DFT results

LAK on r2SCAN geometries run on low-density non-crystalline InGaZnO4 (mass density 5.24 g/cm³), Ga atom (bonded to 4 O; 2.48 Å from the defect) at interstitial H (charge +1; as a hydroxyl; nearest metals Ga at 2.5 Å, Zn at 2.5 Å, Zn at 2.9 Å, In at 3.1 Å and In at 3.4 Å) (remark: such values missed their lab check; a learned potential made the glass) finished: quadrupole interaction constant C_Q of the ⁷¹Ga nucleus = -15.3 MHz
harmonic transition-state theory on optB88-vdW//rev-vdW-DF2 run on the reaction Co(CH3CH(CH3)NC(CH2)NCH(CH3)CH3)(iPr-amd)* → Co(iPr-amd)* + CH3CH(CH3)NC(CH2)NCH(CH3)CH3* on Si-terminated CoSi2(111), iPr-amd: N,N'-diisopropylacetamidinate (remark: the same calculation in rev-vdW-DF2 missed its lab check on barriers) finished: log10 of the forward rate constant in s⁻¹ at 200 °C = 6.6, log10 of the forward rate constant in s⁻¹ at 300 °C = 7.7, log10 of the forward rate constant in s⁻¹ at 400 °C = 8.5, log10 of the reverse rate constant in s⁻¹ at 300 °C, per site at unit coverages = -7.2
PBE0-D3(BJ)//ωB97X-D3(BJ) run on the gas-phase dissociative ionization e⁻ + BMe2(OCH2CF3) → BMe2⁺ + OCH2CF3 + 2 e⁻ (remark: not checked against measurements) finished: thermochemical threshold at 0 K = 11.74 eV
transition-state theory on r2SCAN+rVV10 run on NH2/NH-terminated amorphous Si3N4 (4.3 NH2/nm², 4.3 NH/nm²), reaction N-H* + TiBr4 → N-TiBr3* + HBr, 10 Pa gas pressure, 1.16 nm² cell (remark: this method missed its lab check on sticking probabilities; its edge-sharing tetrahedra may be unusually reactive; one patch of a glass that a learned potential made; the adsorbed by-product has given its proton to another atom; the saddle may be that of another motion; the slab has a lower form) finished: log10 of the reverse rate constant in s⁻¹ at 250 °C = 8.1
RPBE ΔSCF on r2SCAN+rVV10 geometries run on bare Ir(111), C atom (bonded to H and 2 C, and to Ir of the surface) of intact adsorbed (1,3-cyclohexadiene)(methylcyclopentadienyl)iridium, coverage 0.98 per nm² (remark: its lab check passed, but had no case like this; partly dissociated, with a bond stretched by over 18%) finished: Fermi-referenced C 1s XPS binding energy calibrated to a single measured peak = 283.90 eV
HSE06 run on (O2)_i in a-InGaO (In:Ga = 1:1), next to a void, where at charge 0 it settles as triplet-state O2, both O atoms lacking metal bonds, Fermi level at the bottom of the conduction band, O2 gas as the reference state (remark: a learned potential made the glass; not checked against measurements, and a related check on crystals missed; without dispersion; one site in one model) finished: formation energy in charge state 0 = 1.79 eV, formation energy in charge state -1 = 0.89 eV, formation energy in charge state -2 = 0.22 eV
RPBE run on CH3/W(110), clean surface, associative (non-dissociative) adsorption at 0.88 nm⁻² finished: closest bonding distance of adsorbate C to surface W = 2.30 angstrom
ωB97M-V//ωB97X-D3(BJ) run on gas-phase F-loss channel CH2FI⁻ → CH2I⁻ + F (parent anion made up of loosely bound fragments) (remark: not checked against measurements) finished: D(0 K) = 4.50 eV
ωB97M-V//ωB97X-D3(BJ) run on IrF2⁻ + OH dissociation channel of gas-phase IrF2(OH)⁻ (remark: not checked against measurements) finished: D(0 K) = 2.59 eV
r2SCAN+rVV10 run on slab model of the monoclinic Hf0.5Zr0.5O2 (-111) surface (P21/c, free-standing, 5 cation layers), alternating Hf and Zr planes, -1.5% biaxial strain, clean surfaces (remark: not checked against measurements) finished: average metal–oxygen bond distance for O bonded to 2 cations on the side with the lower vacuum level = 1.97 angstrom, mean Bader charge on O atoms coordinated by 2 cations on the lower-vacuum-level face = -1.20 e, average metal–oxygen bond distance for O bonded to 3 cations on the side with the lower vacuum level = 2.12 angstrom, mean Bader charge on O atoms coordinated by 3 cations on the lower-vacuum-level face = -1.33 e, average metal–oxygen bond distance for O bonded to 4 cations on the side with the lower vacuum level = 2.18 angstrom, mean Bader charge on O atoms coordinated by 4 cations on the lower-vacuum-level face = -1.36 e
LAK on r2SCAN geometries run on amorphous oxide with a metal composition of In:Ga:Zn = 2:3:1, Ga atom (bonded to 5 O; 3.41 Å from the defect) at interstitial H (charge +1; as a hydroxyl; nearest metals Ga at 2.4 Å, Ga at 2.7 Å, In at 2.7 Å, Zn at 2.8 Å and Ga at 2.9 Å) (remark: such values missed their lab check; a learned potential made the glass) finished: quadrupole interaction constant C_Q of the ⁷¹Ga nucleus = 17.8 MHz
r²SCAN run on amorphous In-Ga-Zn oxide (In:Ga:Zn = 5:1:3), O atom (bonded to 2 In and 2 Zn; 3.20 Å from the defect) at interstitial H (charge -1; as a hydroxyl; nearest metals Zn at 2.6 Å, In at 2.6 Å, Zn at 3.0 Å, In at 3.0 Å and In at 3.2 Å) (remark: such values missed their lab check; a learned potential made the glass; it may ionize in a larger cell; metals trap two of the electrons, and in HSE06 such forms are almost never as stable as charge +1; includes a lasting rearrangement of the glass) finished: ¹⁷O QCC (C_Q) = 1.84 MHz, asymmetry η_Q of the quadrupole coupling tensor = 0.33
r²SCAN run on monoclinic zirconia, Cu replacing Zr, most stable configuration of each charge state (remark: the spin is unsure; not checked against measurements) finished: double acceptor level (-1/-2) above E_v = 1.23 eV, rate of change with pressure of E_T − E_V for the (-1/-2) level = 24 meV/GPa, d[E_C − ε(-1/-2)]/dP = -23 meV/GPa
LAK on r2SCAN geometries run on amorphous oxide with a metal composition of In:Ga:Zn = 1:3:6, Zn atom (bonded to 4 O; 2.94 Å from the defect) at an O vacancy (charge +2; the missing O was bonded to 1 In and 2 Zn; nearest metals In at 2.3 Å, Zn at 2.6 Å, Zn at 2.9 Å, Zn at 2.9 Å and Zn at 3.1 Å) (remark: such values missed their lab check; a learned potential made the glass) finished: ⁶⁷Zn quadrupole coupling constant (C_Q) = -15.7 MHz
optB88-vdW//rev-vdW-DF2 run on the reaction Ni(iPr-amd)* + H* → Ni* + HiPr-amd* on Si-terminated NiSi2(111), HiPr-amd: N,N'-diisopropylacetamidine, iPr-amd: N,N'-diisopropylacetamidinate (remark: this method puts whole depositions too far uphill) finished: ΔE of reaction with adsorbates at infinite separation = 0.73 eV
B2GP-PLYP-D3(BJ)//ωB97X-D3(BJ) run on gas-phase dissociative ionization e⁻ + InMe2(CH2Ph) → InMe(CH2Ph) + CH3⁺ + 2 e⁻ (remark: not checked against measurements) finished: thermochemical threshold at 0 K = 12.35 eV